First-principles data

We ran HISS on F_i near the a-HfO2/a-InGaZn4O7 interface (distance to interface 1 = 4.6 Å, in a-HfO2, CN(Hf) = 2 at q = +1, CN(Hf) = 3 at q = -1) (remark: one site in one model; includes a wider rearrangement of the stack; involves a charge at which the stack's own anions bond to each other; its depth differs with its charge; the same calculation in HSE06 missed its lab check) and found that its transition level above valence band of amorphous InGaZn4O7 (+1/-1) is 1.94 eV.

We ran TASK on N on O's site near the interface of amorphous Al2O3 on amorphous InGaZn4O7 (2.2 Å into the amorphous InGaZn4O7 from interface 1, at a site bonded to 4 Zn) (remark: one site in one model; the same calculation in HSE06 missed its lab check) and found that its transition level above valence band of amorphous InGaZn4O7 (0/-1) is 1.10 eV.